Calculations on Ti2MoAs5 [Cm] with r²SCAN+rVV10 yield a heat of formation of -0.57 eV/atom. Calculations on silver aluminate [C2/m] with r2SCAN yield a heat of formation of -2.02 eV/atom. With r²SCAN+U+rVV10, we obtain for Ni5O5·H2O [P-1] a heat of formation of -1.16 eV/atom. Calculations on Ni2NbO5 [Cc] with r²SCAN+U yield a heat of formation of -1.88 eV/atom. Calculations on HoNiPb5 [P2_1/m] with r2SCAN yield a heat of formation of -0.09 eV/atom. With r²SCAN+rVV10, we obtain for Pb5O4 [P4/n] a heat of formation of -0.99 eV/atom. Calculations on YGa3O6 [P2_1/c] with r2SCAN yield a heat of formation of -2.51 eV/atom. With r2SCAN, we obtain for Ta3Te5 [C2/m] a heat of formation of -0.41 eV/atom. With r2SCAN, we obtain for MnFe2Pd [P4/mmm] a heat of formation of -0.10 eV/atom. Calculations on ZnSnS [C2/m] with r²SCAN+rVV10 yield a heat of formation of -0.56 eV/atom. In the lab, Sc2S3 (Fddd) shows a formation enthalpy of -1171.5 kJ/mol (298 K). Calculations on scandium(III) sulfide [C2/c] with r²SCAN+rVV10 yield a heat of formation of -2.19 eV/atom. Calculations on FeNi3Ge4 [R3] with r2SCAN yield a heat of formation of -0.05 eV/atom. With r2SCAN, we obtain for Cd3Be2O5 [Pca21] a heat of formation of -1.91 eV/atom. With r2SCAN, we obtain for Ir4Ge3 [P21/m] a heat of formation of -0.25 eV/atom. Calculations on ScIrO4 [P2_1/c] with r2SCAN yield a heat of formation of -2.06 eV/atom. Calculations on HfTi2N4 [C2/m] with r2SCAN yield a heat of formation of -1.70 eV/atom.